Calculations on SrAgIn in Imm2 (-1.5% biaxial strain in the (001) plane) with HSE06 yield a calculated energy gap of 0.00 eV.
Calculations on Li7TaO6 in R3 (+1.2% uniaxial strain along [0001]) with AM05 yield an atomic volume of 9.4 Å3/atom.
With PBEsol, we obtain for α-Bi2O3 (at 10 GPa) (remark: without LO-TO splitting) a highest Γ-point phonon frequency of 548 cm-1.
With PET-OMat-S (machine-learned potential), we obtain for BaAl2Ge2O8 in P-3 a frequency of the lowest Γ-point optical mode (negative values denote imaginary frequencies) of 76.17 cm-1, a Tr(κL)/3 at 300 K of 3.079 W m-1 K-1, a lattice thermal conductivity perpendicular to the c axis at 300 K of 3.506 W m-1 K-1, a c-axis lattice thermal conductivity at 300 K of 2.224 W m-1 K-1 and a Tr(κL)/3 at 300 K with zero isotopic mass variance of 3.092 W m-1 K-1.